Calculated properties

Within r²SCAN, an oxygen divacancy (V_O–V_O) in HZO in Pc, monoclinic (on the O site with 2 Hf + 1 Zr neighbours at a mean 2.11 Å and the O site with 2 Hf + 2 Zr neighbours at a mean 2.19 Å, net spin 1 μB at charge +3 and 0 μB at charge +2, metastable configuration at charge +3) (remark: one charge is never the lowest (negative U); the pair isn't bound at some charges; such energies were too low in their lab check) is found to have a vertical PL energy, conduction band electron captured by the defect at q = +3 of 0.77 eV and a vertical photoionization energy for electron emission from charge state +2 of 2.59 eV.
Within HISS, antimony on a lattice site adjacent to interstitial silicon (Sb_Si–Si_i) in silicon (net magnetization 1 μB (q = +2), 0 μB (q = +1)) (remark: it has rearranged away from the named sites; the pair isn't bound at some charges; such values missed their lab check) is found to have a vertical PL energy, conduction band electron captured by the defect at q = +2 of 0.74 eV, a vertical photoionization energy for electron emission from charge state +1 of 1.15 eV, a photon energy of vertical emission on hole capture at charge +1, if radiative of 0.27 eV and a vertical photoionization energy for hole emission from charge state +2 of 0.68 eV.
Within r²SCAN, tungsten replacing aluminum (W_Al) in aluminum nitride (net magnetization 1 μB (q = +2), 2 μB (q = +1)) (remark: such energies were too low in their lab check) is found to have a vertical PL energy, conduction band electron captured by the defect at q = +2 of 2.38 eV, a vertical photoionization energy for electron emission from charge state +1 of 3.88 eV, a photon energy of vertical emission on hole capture at charge +1, if radiative of 1.03 eV and a vertical photoionization energy for hole emission from charge state +2 of 2.52 eV.
Within r²SCAN, niobium replacing hafnium adjacent to a hydrogen interstitial (Nb_Hf–H_i) in m-hafnium dioxide (spin-polarized, total moment 0 μB at charge state +2 and 1 μB at charge state +1, not the lowest-energy structure but a metastable one at charge state +1) (remark: the pair isn't bound at some charges; the host also self-traps holes; such energies were too low in their lab check) is found to have a photon energy of vertical emission on hole capture at charge +1, if radiative of 2.12 eV and a vertical photoionization energy for hole emission from charge state +2 of 3.79 eV.